Simulation summary

formula; space group; case; theory; result
HgCd₄S₄Se; P1; Al_Cd (site 1 of 4), 1 out of 12; hybrid DFT (HSE06); "computed largest energy gap near the Fermi level 1.318 eV; computed energy separation between the highest filled and lowest empty states 0.000 eV"
Hf5ZrRu6; Cmmm; (010) surface, 20.5 Å film; DFT (r2SCAN); work function Φ 4.34 eV
Co₃Ta; I4/mmm; -; SevenNet-0 (machine-learned potential); formation energy from the elements -0.22 eV atom⁻¹
Cu₄Ag; I4/mmm; Au_Cu (next to 12 Cu), 1 out of 20; r2SCAN+rVV10; DOS near EF (about ±0.4 eV) 0.266 states/eV per atom
ordered Cd₀.₇₅Hg₀.₂₅S; P-43m; Ag_Cd, 1 out of 12; DFT (PBEsol); "computed largest energy gap near the Fermi level 0.431 eV; computed energy separation between the highest filled and lowest empty states 0.000 eV"
PtTiS₃Te; P3m1; As_S (site 3 of 3), As doping level: 8.33%; HSE06+D3(BJ); DOS near EF (about ±0.4 eV) 0.321 states/eV per atom
LaAuGaAl2; Imm2; -; r2SCAN+SOC; formation energy from the elements -0.73 eV atom⁻¹
Y4AsP2Se; P2/m; S substituting for Se, 1 in 4; rev-vdW-DF2; DOS near EF (about ±0.4 eV) 0.228 states/eV per atom